DFT results

formula; space group; theory; result; expt.
CuMnSe₃Sr; Cmcm; DFT-r2SCAN; "worst-axis ρ0λ 50.6 ×10⁻¹⁶ Ω m²; current spin polarisation P 94 %"; -
Au₂Na₂Si; C2/c; DFT-r2SCAN; "Re(ε) at 633 nm -5.3; imaginary relative permittivity (2nk) at 633 nm 12"; -
Cs₂NpO₆Pt; I4/mmm; DFT-r2SCAN; "m*_DOS (electrons) 4.8 m_e; effective density of states at the conduction band edge at 300 K 2.6e+20 cm^-3; CB1–CB2 separation within the CBM spin channel 0.19 eV; effective hole mass for density of states calculations 28 m_e; effective density of states for holes at T = 300 K 3.7e+21 cm^-3; ΔE to next VB (same spin) 0.05 eV"; -
CaMnO₈P₂; C2/m; r²SCAN+U; "T_ord (mean field) 17 K; TCW -18 K; magnon band width 3.1 meV; max. magnon speed 2.3 km s⁻¹"; -
N₂NiRa₂; I4/mmm; DFT-HSE06; calculated electronic band gap 1.90 eV; -
Br₇Cd₂Rb₂Tl; I4/mmm; r²SCAN+rVV10; E_form -1.33 eV/atom; -
barium orthosilicate; P2₁/m; DFT-r2SCAN; "shear modulus 18.9 GPa; Young's modulus 48.7 GPa; transverse contraction ratio 0.29; calculated density 4.90 g/cm3; B 27.5 GPa; universal anisotropy 2.9"; Ba2SiO4 (Pnma): density 5.4 g/cm³
Co₂La₃; R3̄c; DFT-r2SCAN; "reflectivity (450 nm) 60 %; reflectivity (550 nm) 61 %; reflectivity (633 nm) 57 %; reflectivity (650 nm) 58 %"; -
C₁₄H₁₄Cl₂Zr; C2/c; r²SCAN+rVV10; "mean net atomic charge of Zr from Bader analysis 2.16 e; mean net atomic charge of C from Bader analysis -0.13 e; mean net atomic charge of H from Bader analysis 0.08 e; mean net atomic charge of Cl from Bader analysis -0.68 e"; -
Al₄Ba₂SiZn₃; P4̄m2; DFT-r2SCAN; "absorption cross section per particle volume (C_abs/V) for a small sphere immersed in water, 400 to 700 nm 13 μm²/μm³; absorption cross section per particle volume (C_abs/V) for a small sphere immersed in water, 700 to 1350 nm 6.1 μm²/μm³"; -
Ca6Zn2Al; Immm; DFT-r2SCAN; bulk modulus B 28 GPa; -
Ag4F3; Amm2; DFT-r2SCAN; "Fermi-level DOS projected onto Ag 4d orbitals (per eV per Ag atom) 0.22; Fermi-level DOS projected onto F 2p orbitals (per eV per F atom) 0.15"; -